Computed values

compound; space group; theory; result
TlBiCdTe₃; P2₁/m, no. 11; r2SCAN+rVV10; "field gradient Vzz (Tl) 6.81 ×10²¹ V/m²; field gradient's asymmetry (Tl) 0.09; field gradient Vzz (Bi) -5.64 ×10²¹ V/m²; field gradient's asymmetry (Bi) 0.32; quadrupole coupling size (Bi) 57.6 MHz; highest NQR line (Bi) 9.51 MHz"
Na₂TaNbSe₄; P6̄m2, no. 187; r2SCAN; "field gradient Vzz (Na) -0.74 ×10²¹ V/m²; field gradient's asymmetry (Na) 0.00; quadrupole coupling size (Na) 1.87 MHz; highest NQR line (Na) 0.934 MHz; field gradient Vzz (Ta) -9.35 ×10²¹ V/m²; field gradient's asymmetry (Ta) 0.00"
CaMn₂(P₂O₇)₂; P1, no. 1; r2SCAN+U; "field gradient Vzz (Ca) 2.11 ×10²¹ V/m²; field gradient's asymmetry (Ca) 0.66; quadrupole coupling size (Ca) 2.08 MHz; highest NQR line (Ca) 0.426 MHz"
TlPdBr₃; C2/c, no. 15; r2SCAN+rVV10; "field gradient Vzz (Tl) 9.78 ×10²¹ V/m²; field gradient's asymmetry (Tl) 0.58"
ZrNb2Al; Cmcm; r2SCAN; "field gradient Vzz (Zr) 6.77 ×10²¹ V/m²; field gradient's asymmetry (Zr) 0.41; quadrupole coupling size (Zr) 28.8 MHz; highest NQR line (Zr) 8.38 MHz; field gradient Vzz (Al) 1.61 ×10²¹ V/m²; field gradient's asymmetry (Al) 0.39"
K₂ZnPt₂O₆; C2/m, no. 12; r2SCAN; "field gradient Vzz (K) -4.33 ×10²¹ V/m²; field gradient's asymmetry (K) 0.09; quadrupole coupling size (K) 6.32 MHz; highest NQR line (K) 3.16 MHz; field gradient Vzz (Zn) 4.68 ×10²¹ V/m²; field gradient's asymmetry (Zn) 0.03"
YMgFe; C2/m, no. 12; r2SCAN; "field gradient Vzz (Y) -3.18 ×10²¹ V/m²; field gradient's asymmetry (Y) 0.73; field gradient Vzz (Mg) -0.99 ×10²¹ V/m²; field gradient's asymmetry (Mg) 0.80; quadrupole coupling size (Mg) 4.78 MHz; highest NQR line (Mg) 1.31 MHz"
TaPd₁₄Cu; P4/mmm, no. 123; r2SCAN; "field gradient Vzz (Ta) -5.07 ×10²¹ V/m²; field gradient's asymmetry (Ta) 0.00; quadrupole coupling size (Ta) 388 MHz; highest NQR line (Ta) 83.2 MHz; field gradient Vzz (Cu) 1.10 ×10²¹ V/m²; field gradient's asymmetry (Cu) 0.00"
Zr₂AgGa₂; P4/mbm, no. 127; r2SCAN; "field gradient Vzz (Zr) -7.00 ×10²¹ V/m²; field gradient's asymmetry (Zr) 0.18; quadrupole coupling size (Zr) 29.8 MHz; highest NQR line (Zr) 8.88 MHz; field gradient Vzz (Ag) -1.92 ×10²¹ V/m²; field gradient's asymmetry (Ag) 0.00"
Sr₂PtCu; P2₁/m, no. 11; r2SCAN; "field gradient Vzz (Cu) 4.41 ×10²¹ V/m²; field gradient's asymmetry (Cu) 0.98; quadrupole coupling size (Cu) 23.5 MHz; highest NQR line (Cu) 13.5 MHz"
UCuP2; I4/mmm; r2SCAN; "field gradient Vzz (Cu) 0.40 ×10²¹ V/m²; field gradient's asymmetry (Cu) 0.00; quadrupole coupling size (Cu) 2.11 MHz; highest NQR line (Cu) 1.06 MHz"
ScPd₃Au₃; R3̄, no. 148; r2SCAN; "field gradient Vzz (Sc) 0.51 ×10²¹ V/m²; field gradient's asymmetry (Sc) 0.00; quadrupole coupling size (Sc) 2.69 MHz; highest NQR line (Sc) 0.577 MHz; field gradient Vzz (Pd) 4.36 ×10²¹ V/m²; field gradient's asymmetry (Pd) 0.67"
Nd3Au3Bi4; I-43d; r2SCAN+rVV10; "field gradient Vzz (Bi) -46.2 ×10²¹ V/m²; field gradient's asymmetry (Bi) 0.00; quadrupole coupling size (Bi) 471 MHz; highest NQR line (Bi) 78.5 MHz"
BaCoSi₂; Pmmn, no. 59; r2SCAN; "field gradient Vzz (Ba) -10.9 ×10²¹ V/m²; field gradient's asymmetry (Ba) 0.95; quadrupole coupling size (Ba) 62.4 MHz; highest NQR line (Ba) 35.6 MHz; field gradient Vzz (Co) 2.75 ×10²¹ V/m²; field gradient's asymmetry (Co) 0.52"
Y₂Ni₃GaGe₄; P4̄m2, no. 115; r2SCAN; "field gradient Vzz (Y) 4.27 ×10²¹ V/m²; field gradient's asymmetry (Y) 0.29; field gradient Vzz (Ga) -2.86 ×10²¹ V/m²; field gradient's asymmetry (Ga) 0.00; quadrupole coupling size (Ga) 11.8 MHz; highest NQR line (Ga) 5.91 MHz"
Zn₆Sb; P4/mmm, no. 123; r2SCAN; "field gradient Vzz (Sb) 15.0 ×10²¹ V/m²; field gradient's asymmetry (Sb) 0.00; quadrupole coupling size (Sb) 197 MHz; highest NQR line (Sb) 59.0 MHz"